Computed values

Al2B3N5 (I-4m2), (100) biaxial strain, ε = +1% / PET-MAD-S 1.6 (machine-learned potential) / energy relative to the unstrained cell 3.371 meV/atom / mean in-plane stress, positive in tension 7.113 GPa
rock salt ZnO, +1.8% [110]/[001] shear strain / LDA / energy relative to the unstrained cell 0.857 meV/atom / shear stress 1.639 GPa